Computed values

With DFT-PBEsol, we obtain for Co1 Ga5 La1 Ni1 in C2/c, no. 15 a formation energy from the elements of -0.53 eV/atom.
Calculations on Hf1 Mo2 N4 Zr1 in P3m1, no. 156 with HSE06+D3(BJ) yield a DOS within ~0.2 eV of E$_{F}$ of 0.213 states/eV per atom.
With N12-SX, we obtain for Al3 Hf2 Zr2 in P6/mmm, no. 191 a DOS within ~0.2 eV of E$_{F}$ of 0.295 states/eV per atom.
Calculations on Au1 In1 S2 in P4$_{2}$/m, no. 84 (+1% biaxial strain in the (001) plane) with CHGNet 0.3.0 (machine-learned potential) yield a total energy per atom referenced to zero strain of 0.188 meV per atom and an average in-plane stress (σ$_{xx}$ + σ$_{yy}$)/2 (tensile > 0) of 0.097 GPa.